Within r2SCAN+rVV10, Ge7F16 in Cc is found to have a formation energy of -2.31 eV per atom. MgPd4Sb in C2/m was studied in r2SCAN meta-GGA, where its formation energy equals -0.48 eV per atom. Sr2Pt3CuSi4 in P-4m2 was studied in r2SCAN meta-GGA, where its formation energy equals -0.83 eV per atom. Within r2SCAN+U, Ba2CrUO6 in Fm-3m is found to have a formation energy of -3.22 eV per atom. Within r2SCAN meta-GGA, CaIr2P in I41/amd is found to have a formation energy of -0.88 eV per atom. Within r2SCAN meta-GGA, Na5US5 in C2/m is found to have a formation energy of -1.50 eV per atom. UPtSn in P-62m was studied in r2SCAN meta-GGA, where its formation energy equals -0.75 eV per atom. Within r2SCAN meta-GGA, LiBa3RuIrO9 in P63mc is found to have a formation energy of -2.10 eV per atom. La5YAl6 in Immm was studied in r2SCAN meta-GGA, where its formation energy equals -0.39 eV per atom. C16H11NOS in Cc was studied in r2SCAN+rVV10, where its formation energy equals -0.01 eV per atom. Within r2SCAN+rVV10, Na3NpSn2Se6 in C2/m is found to have a formation energy of -1.12 eV per atom. Within r2SCAN meta-GGA, YPt5Ga2 in Immm is found to have a formation energy of -0.82 eV per atom. Y7Co6Sn23 in P-3m1 was studied in r2SCAN meta-GGA, where its formation energy equals -0.36 eV per atom. K3CmF8 in I4/mmm was studied in r2SCAN meta-GGA, where its formation energy equals -3.04 eV per atom. Co2NiIr in P2/m was studied in r2SCAN meta-GGA, where its formation energy equals 0.03 eV per atom. Within r2SCAN+rVV10, La2PtSe in R-3m is found to have a formation energy of -1.70 eV per atom. CeCuF5 in C2/c was studied in r2SCAN meta-GGA, where its formation energy equals -3.25 eV per atom. Within r2SCAN+rVV10, C13H12AlCl3N2 in P-1 is found to have a formation energy of -0.29 eV per atom. Within r2SCAN+rVV10, K6I3Br2Cl in C2/m is found to have a formation energy of -1.88 eV per atom. Ca2RhBi2 in C2/m was studied in r2SCAN+rVV10, where its formation energy equals -0.73 eV per atom. ZnMn2O6 in P-31m was studied in r2SCAN+U, where its formation energy equals -1.45 eV per atom. BaSrSiO4 in P21/m was studied in r2SCAN meta-GGA, where its formation energy equals -3.23 eV per atom. CsNdMo2O8 in P-3m1 was studied in r2SCAN meta-GGA, where its formation energy equals -2.58 eV per atom. C12N2Br2F8 in P21/c was studied in r2SCAN+rVV10, where its formation energy equals -0.50 eV per atom.